compound	case	theory	remark	result
free-standing Hf<sub>0.5</sub>Zr<sub>0.5</sub>O<sub>2</sub> slab (parent phase: polar orthorhombic Pca21, orientation: (001), cation layers: 3)	c as the polar axis, Hf and Zr alternating plane by plane, 26 Å² slab cell with 1 × (F replacing O on its negative face plus F⁻ added on its positive face)	HSE06 on r2SCAN+rVV10 geometries	this method missed its lab check; the k-mesh can miss a band edge	IP (bulk VBM, P⁺ surface) 7.54 eV; bulk-referenced ionization potential of the negatively polarized surface 8.92 eV
substrate-free HfO<sub>2</sub> film 3 cation layers thick, cut parallel to the (110) plane of the monoclinic P21/c crystal	adsorbate-free	HSE06 on r2SCAN+rVV10 geometries	this method missed its lab check; it may have no barrier to the lower form; only metastable; the k-mesh can miss a band edge	ionization energy from the bulk VBM at the surface with the higher vacuum level 6.80 eV; depth of the bulk valence band maximum below the lower of the two surface vacuum levels 6.68 eV